Calculated properties

## gas-phase reaction GeCl2(NH3) → GeCl2 + NH3
a collision-limit estimate on ωB97M(2)//PBE0-D3(BJ) results
remark: not checked against measurements
log10 of an upper bound on the high-pressure rate constant in s⁻¹ (200 °C): 7.8
log10 of an upper bound on the high-pressure rate constant in s⁻¹ (300 °C): 9.3
log10 of an upper bound on the high-pressure rate constant in s⁻¹ (400 °C): 10.4

## ZrCp(NMe2)3 adsorbed on fluorinated monoclinic HfO2(-111), with 18.3 F per nm², coverage 0.76 per nm², intact
r²SCAN+rVV10 results
remark: partly dissociated, with a bond stretched by over 18%; the surface is metastable, as it has a lower form; a bond of the surface opens
shortest bond from adsorbate Zr to surface F: 2.63 Å
shortest bond from adsorbate N to surface Hf: 2.15 Å
largest change in Zr-N bond length on adsorption: 0.398 Å
largest change in Zr-C bond length on adsorption: -0.073 Å
largest change in C-N bond length on adsorption: 0.045 Å

## PF3⁺ + Pd + 2e⁻ fragmentation channel of gas-phase Pd(PF3) under electron ionization
PBE0-D3(BJ)//ωB97X-D3(BJ) results
remark: not checked against measurements
thermochemical threshold energy at 0 K: 13.22 eV

## TiN(111) with a complete NH monolayer at the would-be N positions, N atom (in C6H18HfN3; bonded to 2 C and Hf; accepting an H bond from N; one of 3 alike) of the adsorbed product of the step N-H* + Hf(NMe2)4 → N-Hf(NMe2)3* + HNMe2, coverage = 1.08/nm2
r²SCAN ΔSCF on r²SCAN+rVV10 geometries results
remark: its lab check passed, but had no case like this; an idealized termination; the product may have lower forms; the hole is probably overscreened in this small cell
core-level N 1s binding energy (from the Fermi level, calibrated to one measured line): 398.00 eV
core-level N 1s binding-energy shift (relative to the substrate's own line): 0.78 eV
final-state (screening) part of the N 1s shift (relative to the substrate's own line): 1.71 eV

## pair of neutral Kr and Zr atoms in vacuum, lowest electronic state identified
scalar-relativistic r²SCAN results
energy of the next electron configuration found above the lowest (2.8 Å apart): 0.21 eV
energy of the next electron configuration found above the lowest (3 Å apart): 0.17 eV

## gas-phase dissociation MoCl4(NEtMe)⁺ → MoCl3(NEtMe) + Cl⁺
ωB97M-V//ωB97X-D3(BJ) results
remark: not checked against measurements; the ion is at best metastable
dissociation energy at 0 K: 6.70 eV

## chlorine loss from Al(N(CH3)2)3Cl* to give Al(N(CH3)2)3* and Cl* on aluminum-terminated θ-CuAl2(001)
harmonic transition-state theory on rev-vdW-DF2 results
remark: this method missed its lab check on barriers
log10 of the forward rate constant in s⁻¹ (200 °C): 4.1
log10 of the forward rate constant in s⁻¹ (300 °C): 5.8
log10 of the forward rate constant in s⁻¹ (400 °C): 7.0
log10 of the backward rate constant in s⁻¹ (300 °C, per site at unit coverages): 6.4

## pair of neutral Y and Zr atoms in vacuum, lowest-energy electronic solution found, vs. two non-interacting atoms
scalar-relativistic MP2 results
remark: not checked against measurements
interaction energy (1.8 Å apart): 3.367 eV
interaction energy (2 Å apart): -0.515 eV
interaction energy (2.2 Å apart): -1.547 eV
interaction energy (2.4 Å apart): -0.984 eV

## tetragonal (P42/nmc) Hf0.5Zr0.5O2 with Mg on 6.25% of the cation sites and compensating vacancies on 3.12% of the O sites, clamped to the polar phase's (001) plane at +2% biaxial strain, in its own lowest orientation, one quasi-random Hf15Zr15Mg2O62 cell
r²SCAN+rVV10 results
remark: the tetragonal cell is distorted, and is tetragonal only on average
effective coordination number of Mg: 4.8
mean bond length of Mg: 2.067 Å
effective coordination number of Hf: 6.0
mean bond length of Hf: 2.121 Å
effective coordination number of Zr: 6.5
mean bond length of Zr: 2.159 Å

## the gas-phase dissociation AuMe(CNMe)⁻ → Au(CNMe)⁻ (as loosely held pieces) + CH3, CNMe: methyl isocyanide
ωB97M-V//ωB97X-D3(BJ) results
remark: not checked against measurements
dissociation energy at 0 K: 1.96 eV

## Ni3Sn-type Rh3Mo, (0001)-oriented single crystal, current direction [11-20], completely diffuse boundary scattering at the surfaces
r²SCAN + a Boltzmann size-effect model results
remark: not checked against measurements; its bulk resistivity comes from a calculation that missed its lab check
square-wire resistivity at 295 K (5 nm wide): 38.9 μΩ cm
square-wire resistivity at 295 K (10 nm wide): 29.4 μΩ cm
square-wire resistivity at 295 K (20 nm wide): 24.6 μΩ cm

## wurtzite Al0.75Sc0.25N doped with 16.7% Y on the cation sites, (0001) growth plane, +2% biaxial strain, one quasi-random Al28Sc12Y8N48 simulation cell, free of domain walls
r2SCAN meta-GGA results
remark: not checked against measurements
elastic constant C11: 250 GPa
elastic constant C12: 129 GPa
elastic constant C13: 121 GPa
elastic constant C33: 169 GPa
elastic constant C44: 103 GPa

## elemental silicon, In–B defect pair (In_{Si}–B_{Si}), ground-state configuration in each charge state
HSE06 hybrid DFT results
remark: the pair may not be bound
relaxation volume (charge -2, Fermi level at the valence band top): -5.9 Å³
relaxation volume (charge -2, Fermi level at the conduction band bottom): -0.2 Å³
slope of the formation energy with tensile biaxial strain in the (001) plane (charge -2, Fermi level at the valence band top): 45 meV/%
slope of the formation energy with tensile strain under uniaxial stress along [110] (charge -2, Fermi level at the valence band top, minimum over orientations): 15 meV/%
slope of the formation energy with tensile strain under uniaxial stress along [110] (charge -2, Fermi level at the valence band top, maximum over orientations): 28 meV/%

## Ni at the Σ9 symmetric tilt GB in fcc Cu with boundary plane (221) and tilt axis [1-10], Cu-site substitution, solute areal density 2.61 nm⁻²
PBEsol + Landauer transport results
remark: the same calculation in r2SCAN missed its lab check on pure metals' clean boundaries; the solute hardly binds there; the solute's site lies off the boundary plane; may not be converged
specific resistance added to the clean boundary's: 0.047 fΩ m²
specific resistance: 0.293 fΩ m²
mean electron reflection probability: 25.1 %
Landauer conductance per area: 0.8541 ×10¹⁵ S/m²

## amorphous In-Ga-Zn oxide (In:Ga:Zn = 2:2:1), In atom (bonded to 5 O; 3.20 Å from the defect) at interstitial H (charge +1; as a hydroxyl; nearest metals Ga at 2.3 Å, Ga at 2.4 Å, Ga at 2.6 Å, Zn at 2.7 Å and In at 2.7 Å)
LAK on r²SCAN geometries results
remark: such values missed their lab check, which had only other elements; a learned potential made the glass
quadrupole coupling C_Q of ¹¹⁵In: 135 MHz

## inward H diffusion at Rh(100), from the most stable absorbed state of H at depth ≤ 2.15 Å to that at depth 2.15–4.3 Å, at 1.7 atoms/nm², tunneling ignored
r²SCAN+rVV10 + harmonic transition-state theory on rescaled rev-vdW-DF2 geometries and vibrations results
log10 of the rate constant in s⁻¹ (200 °C): 7.9
log10 of the rate constant in s⁻¹ (300 °C): 8.8
log10 of the rate constant in s⁻¹ (400 °C): 9.4

## unsupported 6-cation-layer ZrO2 (110) slab cleaved from the tetragonal P42/nmc phase, indexed with a = 3.6 Å, b = 3.6 Å, c = 5.2 Å, coverage of 1 HCl per 26 Å² on each surface
LDA on r²SCAN+rVV10 geometries results
remark: not checked against measurements; the film left that phase as it relaxed, and what it became depends on the search; sensitive to the arrangement of H
magnitude of the difference between its faces' vacuum levels: 0.00 eV

## Ga dangling bond (backed by two As and one O) with added H near the interface of Al2O3 on Ga-terminated GaAs(001), 0.7 Å into the GaAs from interface 1, its upper cation-terminated (001) face against Al2O3
HISS results
remark: one site in one model; shallow levels aren't counted; a lower structure may be missing
stable charge across the gap of GaAs: 0.00 e

## gaseous FeCpCl, name: chloro(cyclopentadienyl)iron
ωB97X-D3(BJ) results
shortest Fe-C distance (center to ligand): 2.210 Å
longest Fe-C distance (center to ligand): 2.295 Å
Fe-Cl distance: 2.164 Å
Cl-Fe-Cp angle: 177 degrees

## a parallel bilayer of GaS in AbbA BccB stacking, sites lettered from the bottom, anions in capitals, doped by two symmetric gates, carriers at 300 K, atoms held fixed, steps are vacuum above minus below, each extrapolated to the plane midway between the outermost atoms
rev-vdW-DF2 results
remark: the same calculation in r2SCAN+rVV10 missed its lab check
electrostatic potential step with 3×10¹³ holes per cm²: -10.4 mV
electrostatic potential step with 1×10¹³ holes per cm²: -13.9 mV
electrostatic potential step with 0.3×10¹³ holes per cm²: -15.6 mV
electrostatic potential step with no carriers: -16.5 mV
electrostatic potential step with 0.3×10¹³ electrons per cm²: -13.1 mV
electrostatic potential step with 1×10¹³ electrons per cm²: -7.2 mV

## pristine Pt(111), one impact of a neutral 4 eV Xe atom, incidence angle 45° from the surface normal, impact parameters 0.44 and 1.89 Å to two top-layer Pt atoms, slab at 0 K, depth measured from the topmost host atom, positive inward
r²SCAN molecular dynamics results
remark: one trajectory, not a mean
depth of the projectile (at 167.4 fs): -2.02 Å
depth of the projectile (at 173.4 fs): -2.04 Å
depth of the projectile (at 245.4 fs): -2.77 Å
depth of the projectile (at 281.4 fs): -3.22 Å
depth of the projectile (at 317.4 fs): -3.67 Å
depth of the projectile (at 389.4 fs): -4.56 Å

## α-cristobalite SiO2(101) with 4.9 single silanols per nm², reaction O-Hf(NEt2)3* → O-HfH(NEt2)2* + EtN=CHMe (β-hydride elimination; following O-H* + Hf(NEt2)4 → O-Hf(NEt2)3* + HNEt2; the grafted Hf is bonded to one O and one OH of the surface), 1.63 nm² cell
r²SCAN+rVV10 results
remark: not checked against measurements
activation barrier: 1.86 eV

## wolfram (Pm-3n), interstitial O, p(O2) = 1 bar, compound formation neglected
r²SCAN+rVV10 on rescaled r²SCAN geometries results
remark: the same calculation in r2SCAN missed its lab check on heats of solution
log10 of the solubility in O atoms per host atom (800 °C): -2.8

## gaseous Si2Cl6, name: hexachlorodisilane (HCDS)
ωB97M-V//ωB97X-D3(BJ) results
remark: not checked against measurements
adiabatic electron affinity: 1.21 eV
anion vertical detachment energy: 2.66 eV